First-principles data

Fe4IrCoGe2 [P-4m2, #115]
functional: MACE-MPA-0 (machine-learned potential)
remark: without LO-TO splitting
top zone-centre optical mode: 252 cm-1

Cu6SiO8 [F-43m, #216]
functional: SevenNet-0 (machine-learned potential)
V/N: 14.3 Å3/atom

AlB2-type CrB2, +1.5% biaxial strain in the (0001) plane
functional: PET-OMat-S (machine-learned potential)
lowest q = 0 optical phonon frequency ν_opt (minus sign if imaginary): 389.6 cm-1

LaPdIn [P-6m2, #187]
functional: PBEsol
E_form: -0.69 eV/atom

Rb2AsGeH [P2_1/m, #11]
functional: r2SCAN
avg. 1NN shell distance (Ge site): 1.639 angstrom

InYPo2 [R-3m, #166]
functional: PBEsol
elastic stiffness c33: 58.05 GPa
elastic stiffness c44: 32.12 GPa
Poisson's ratio νH in the Hill approximation: 0.245
aggregate compressional wave velocity VP: 2.819 km/s
transverse sound velocity vt of the polycrystalline aggregate: 1.637 km/s
Debye temperature from elastic constants: 166.8 K

Hg2MgTe3 [I4/mmm]
functional: HSE06
DOS near EF (about ±0.2 eV): 0.286 states/eV per atom

laitakarite (Bi4Se3) [R-3m, #166], +1.2% uniaxial strain along [11-20]
functional: rVV10
strain energy Es: 0.550 meV/atom
σ (uniaxial, tension positive): 0.532 GPa